Simulation summary

Q: What does PBEsol on r²SCAN geometries give for solute La atoms in CW$_{2}$ (P-31m, #162) (chemical potentials bounded by the elemental phases or spontaneous vacancy formation, competing compounds not considered) (remark: the same calculation in r2SCAN missed its lab check)?
A: The Q (V_W mechanism, equilibrium, W-rich, from the most stable site) is 3.99 eV and the equilibrium activation energy for diffusion by the W vacancy mechanism, relative to its most stable site (C-rich limit) is 3.88 eV.

Task: estimate the RPBE on r²SCAN geometries result for solute V atoms in Si$_{2}$W (I4/mmm, #139) (chemical potentials bounded by the elemental phases or spontaneous vacancy formation, competing compounds not considered) (remark: the same calculation in r2SCAN missed its lab check; may not be converged with the cell's size; this route is in doubt).
Answer: Q (V_W mechanism, equilibrium, W-rich, from the most stable site) 9.29 eV and equilibrium activation energy for diffusion by the W vacancy mechanism, relative to its most stable site (Si-rich limit) 8.38 eV